DFT results

crystal, symmetry, case, theory, remark, result
wurtzite gallium(III) nitride, P63mc, "(Be_Ga + B_Ga) complex, N↑ − N↓ equivalent to 1 μB at q = 0 and 0 μB at q = -1", HSE06, the pair isn't bound at some charges; such values missed their lab check, "effective phonon energy (charge 0, along the 0/-1 configuration coordinate) 40 meV; relaxation energy (charge -1, from the geometry of charge 0) 1.03 eV; Huang Rhys factor (charge -1, from the geometry of charge 0) 24; effective phonon energy (charge -1, along the 0/-1 configuration coordinate) 40 meV; emission width at 0 K (electron capture at charge 0) 0.43 eV"
isolated Co atom on Cu(100) precovered with 1/4 monolayer of S, -, -, transition-state theory on r2SCAN+rVV10, not checked against measurements; the added element's arrangement is assumed, rate per path of hopping in the easiest direction (25 °C) 0.0046 s⁻¹; rate per path of hopping in the easiest direction (100 °C) 5.0 s⁻¹; rate per path of hopping in the easiest direction (250 °C) 15000 s⁻¹; rate per path of hopping in the easiest direction (400 °C) 1.2e+06 s⁻¹
non-crystalline In–Ga–Zn oxide with [In]:[Ga]:[Zn] = 2:3:1, -, "In atom (bonded to 5 O; 3.54 Å from the defect) at an O vacancy (charge 0; the missing O was bonded to 2 In, 1 Ga and 1 Zn; nearest metals Zn at 1.6 Å, Ga at 1.7 Å, In at 2.4 Å, In at 2.6 Å and In at 3.5 Å)", LAK on r2SCAN geometries, "such values missed their lab check, which had only other elements; a learned potential made the glass", quadrupole coupling C_Q of ¹¹⁵In 211 MHz
substitutional antimony on an titanium site in a-Ti35Al15N50, -, site average, r²SCAN, not checked against measurements; a learned potential made the glass, substitution energy (against bulk Sb and bulk Ti) 4.63 eV
Ir(C2H4)* dissociation into Ir* and C2H4* on N-precovered Ir(111) (5.8 N/nm²), -, surface cell area 1.03 nm², rev-vdW-DF2, this method puts whole depositions too far uphill, reaction energy (each species adsorbed separately) 0.54 eV
GaSb, F-43m, "recoiling Ga atom, bonded to 4 Sb, 144-atom cell at 0 K, kicked about 3° off [-1-1-1], 68° from pointing at a bonded neighbour, on a line that passes 2.3 Å from the Sb atom 4.5 Å ahead, one trajectory after a recoil of 6.31 eV", PBEsol on r2SCAN geometries, not checked against measurements, potential energy over the perfect crystal's (at the trajectory's highest frame) 4.43 eV
"MoSi2 (C11b), (112)[1-10] symmetric tilt GB, Zn on Mo site", -, "solute on the roomiest Mo site, 0.82 nm² of boundary per solute atom", r²SCAN, not checked against measurements, segregation energy from a substitutional site in bulk MoSi2 (negative if bound) -0.85 eV
adlayer of dmap on Al-terminated Ni2Al3(10-11), -, "1.21 nm² cell, dmap: 1-dimethylamino-2-propoxide", r2SCAN+rVV10//rev-vdW-DF2, not checked against measurements; lies above a mixture of thinner and denser layers in rev-vdW-DF2, "mean formation energy per adsorbate (3.3 per nm², against CH4(g), H2O(g), NH3(g) and H2(g)) 3.18 eV"
a-In-Ga-O (cation ratio In:Ga = 2:1), -, "O atom (bonded to 2 In and 1 Ga; 2.68 Å from the defect) at an O vacancy holding two H (charge 0; as two H on metals; the missing O was bonded to 4 In; nearest metals In at 2.2 Å, In at 2.2 Å, In at 2.3 Å, In at 2.4 Å and Ga at 3.7 Å)", r²SCAN, such values missed their lab check; a learned potential made the glass, quadrupole coupling C_Q of ¹⁷O 5.65 MHz; field-gradient asymmetry η 0.66
"F2 adsorbed on bare TiN(111), ending in Ti", -, "coverage 1.08 per nm², reacted: split into 2 × F (on Ti), 1 F-F bond opened", r2SCAN+rVV10, this method missed its lab check; the slab's magnetism is unchecked; the slab's magnetism is probably much exaggerated, reactive adsorption energy from the gas (negative if exothermic) -11.26 eV
"Cl-adsorbed In0.5Ga0.5As(110) (θ = 8.2 Cl/nm², initially adsorbate-free surface)", -, "reaction Cl(g) → Cl(surface), 1.46 nm² surface cell", r2SCAN+rVV10, "this method missed its lab check on metals; a rebuilt layer, which a real surface needn't reach; the alloy is an ordered stand-in", mean reaction energy (from zero up to this coverage) -3.14 eV
Ta bulk diffusion in Mo (bcc), -, -, GGA-PBEsol, the same calculation in r2SCAN missed its lab check, activation energy including any defect formation 4.29 eV
monoclinic zirconium dioxide, -, "(V_O + Nb_Zr) complex, charge +2, spin 1/2, on the O site with 3 Zr at a mean 2.09 Å, about C1 symmetry, nucleus: O with 1 Nb at 2.00 Å and 3 Zr at 2.19 to 2.32 Å, 2.0 Å from the atom with the most spin", r2SCAN on HSE06 geometries, in a test radical the isotropic part was over 25% off the all-electron value, isotropic ¹⁷O hyperfine coupling a -9.03 MHz; axial ¹⁷O hyperfine coupling b (A∥ = a + 2b) -4.59 MHz
β-phase Si3N4 (0001) surface with areal densities of 6.0 NH2/nm² and 6.0 NH/nm², -, "band of the wag of NH2 bonded to two Si (one mode per cell) at the reacting site after the step N-MoF5* + NH3 → N-MoF4(NH2)* + HF (earlier: MoF6 binds at N-H and loses F as HF; one surface proton had also moved), cell area 1.5 nm²", GGA-PBEsol, not checked against measurements; the product may have lower forms, "infrared intensity (per cell, field normal to the surface) 13 km/mol"
"RuAl/Hf0.5Zr0.5O2/RuAl capacitor (polar Pca2_1 (001) film, (110) electrodes, short-circuited)", -, "10 cation planes thick, ordered alloy, CsCl-type RuAl strained to fit the film, abrupt single-domain model, polarization counted from cubic fluorite, at the interface that the polarization points toward", r2SCAN+rVV10, not checked against measurements; the film reconstructed here, distance from the film's outermost cations to the electrode's first plane 2.42 Å; buckling of the electrode's first plane 0.53 Å; Bader charge of the nearer half of the electrode 0.58 e/nm²; mean Bader charge of the film's outermost O -1.38 e; greatest height of the film's O beyond its outermost cations 0.91 Å
amorphous In-Ga-Zn oxide (In:Ga:Zn = 2:1:1), -, "O atom (neighbours In at 2.01 Å (which has 4 O), In at 2.11 Å (6 O), In at 2.13 Å (6 O)), defect-free, quenched sample 7, 1 eV broadening, energy scale calibrated to ZnO's measured peak", LAK with a full core hole on r2SCAN geometries, such values missed their lab check; a learned potential made the glass, onset of the O K-edge absorption (where the cross-section reaches 0.25 Mb) 531.05 eV; centroid of the O K-edge absorption (over 528 to 548 eV) 538.56 eV; peak energy of the O K-edge absorption (1st of 4 peaks) 532.7 eV; peak energy of the O K-edge absorption (2nd of 4 peaks) 535.9 eV; peak energy of the O K-edge absorption (3rd of 4 peaks) 537.7 eV; peak energy of the O K-edge absorption (4th of 4 peaks) 545.2 eV